Simulation summary

## monoclinic ZrO2 in P21/c, C on O's site, charge +1, spin 1/2, on the O site with 3 Zr at a mean 2.09 Å, about C1 symmetry, nucleus: Zr with 7 O at 2.04 to 2.31 Å, 3.22 Å from the atom with the most spin
r2SCAN on HSE06 geometries results
remark: this charge is never the stable one; the isotropic part lacks core polarization; in a test radical the isotropic part was over 25% off the all-electron value
axial ⁹¹Zr hyperfine coupling b (A∥ = a + 2b): -1.60 MHz